Computed values

Compound, Symmetry, System, Method, Minimum C–C nearest-neighbor distance [Å], Closest C···Si contact [Å], Closest C···Ni contact [Å], Minimum Si–Si nearest-neighbor distance [Å], Closest Si···Ni contact [Å], Minimum Ni–Ni nearest-neighbor distance [Å]
NiSi, Pnma, "random distribution of C on the Si sublattice, Si-site fraction 12%, overall site fraction 6.2/100", PBEsol, 2.85, 2.16, 1.86, 2.49, 2.18, 2.34